## Al5 Ni1 [Cmmm], V_Al (q = 0) defect (site 1 of 3), supercell size: 36 atoms, chemical potential limit: Al-rich
optB88-vdW results
remark: doubtful: it includes the strain energy of another functional's geometry
formation enthalpy: 0.16 eV

## Be5Zr [P6/mmm], neutral Be vacancy (8-fold site), 54-atom cell, Zr-rich
DFT-r2SCAN results
formation enthalpy: 2.39 eV

## L12 Ni₃Fe [Pm3̄m], V_Ni (q = 0) defect, supercell size: 32 atoms, chemical potential limit: Ni-rich
PET-OMat-S (machine-learned potential) results
formation enthalpy: 1.76 eV

## Ge1 Si11 [C2], Hᵢ (q = 0) defect, supercell size: 36 atoms, chemical potential limit: Si-rich
DFT-r2SCAN results
remark: doubtful: it includes the strain energy of another functional's geometry
formation enthalpy: 1.59 eV

## Ir1 O4 Ti1 [P4̄2₁m], V_O (q = 0) defect (next to 1 Ir and 2 Ti), 24-atom host supercell, chemical potentials taken from the elemental phases
DFT-r2SCAN results
formation enthalpy: 3.53 eV

## Ir1 O4 W1 [Cmmm], Hᵢ (q = 0) defect, 24-atom host supercell, chemical potentials taken from the elemental phases
DFT-PBEsol results
formation enthalpy: 0.66 eV

## ordered W₀.₂₅Mo₀.₇₅N [P6̄m2], Nᵢ (q = 0) defect, 32-atom host supercell, chemical potentials taken from the elemental phases
PW91 results
remark: doubtful: it includes the strain energy of another functional's geometry
formation enthalpy: 2.85 eV

## Ba3HfNb2O9 [P4/mmm], neutral O vacancy (site 4 of 4), 30-atom cell, from the pure elements
MACE-MPA-0 (machine-learned potential) results
formation enthalpy: 5.78 eV